Ba2CoAgC (space group P4/mmm) was studied in HSE06, where its V/N equals 25.0 Å^3/atom.
Within HSE06, Cs2KRbAu2P2 (space group Pm) (at 8 GPa) (remark: without LO-TO splitting) is found to have a highest-frequency Γ mode without LO–TO splitting of 358 cm⁻¹.
Experiment gives unstrained AlP (F-43m) a band gap of 2.45 eV (300 K). Within RS-DDH, tetragonal AlP (space group P42/mnm, no. 136) ((100) in-plane biaxial strain of +3%) is found to have a theoretical bandgap of 2.19 eV.
Within rVV10, monoclinic Cd2MnI5Cl (space group Cm, no. 8) (-3% uniaxial strain parallel to [100]) is found to have a V/N of 33.8 Å^3/atom.